1. Ag4Ni2F9 (C2/c): r²SCAN+U ΔH_f -1.61 eV per atom
2. Bi3O3S (R-3, #148): HSE06 computed band gap in the presence of spin-orbit coupling 0.00 eV
3. SnZnIrSr (R3m, #160): r2SCAN D(E_F) with spin-orbit interaction 0.27 per eV per atom
4. Ba4N2HI (R-3m, #166): r²SCAN+rVV10 Ba–N nearest-neighbor distance 2.78 Å, Ba–H nearest-neighbor distance 3.02 Å, Ba–I nearest-neighbor distance 3.61 Å
5. Bi2SnPd8 (Immm, #71): r2SCAN plasma frequency 4.78 eV, rms Fermi velocity ⟨v_F²⟩^(1/2) 6.41 ×10⁵ m/s, bulk resistivity × electron mean free path 15.0 ×10⁻¹⁶ Ω m², min. plasma freq. 3.72 eV, largest principal plasma frequency 6.13 eV, resistivity scaling figure of merit ρλ for the best axis 10.2 ×10⁻¹⁶ Ω m²
6. TiVPt14 (P4/mmm): r2SCAN N_3d(E_F) of Ti in states/(eV·Ti atom) 0.55, N_3d(E_F) of V in states/(eV·V atom) 1.55, N_5d(E_F) of Pt in states/(eV·Pt atom) 0.97
7. Ga2Co3Y (P6/mmm, #191): r2SCAN logarithmic volume derivative of the magnetic moment 1.39, incompressibility K 130 GPa
8. GaPd3Li (Cmcm, #63): r2SCAN Bader volume averaged over Li sites 2.9 Å³, Bader volume averaged over Pd sites 17.9 Å³, Bader volume averaged over Ga sites 12.1 Å³